Simulation summary

Q: What does PBEsol give for the band of the rock of CH3 bonded to Si (the 3rd highest in wavenumber of 3 such; 4 modes per cell) on amorphous SiO2 slab terminated with 2.1 O-Si(CH3)3 and 2.1 OH per nm² of surface (1.5 nm² per periodic cell) (remark: such values missed their lab check in r2SCAN+rVV10; one small patch, and a learned potential made the glass)?
A: The ω_harm (intensity-weighted mean) is 653 1/cm.